Calculated properties

compound, symmetry, functional, remark, electronic thermal conductivity by Wiedemann Franz at 300 K [W/(m K)], bulk over shear modulus, longitudinal sound speed [km/s], transverse sound speed [km/s], mean sound speed [km/s], Debye temperature [K], minimum lattice thermal conductivity [W/(m K)]
CaCu4Ag, F-43m, DFT-r2SCAN, "metallic, and in good metals electrons carry most of the heat", 72, 2.83, 4.44, 2.17, 2.44, 295, 0.80
BaLaAu2Zn2, P-3m1, DFT-r2SCAN, "metallic, and in good metals electrons carry most of the heat", 26, 3.38, 3.02, 1.39, 1.57, 158, 0.37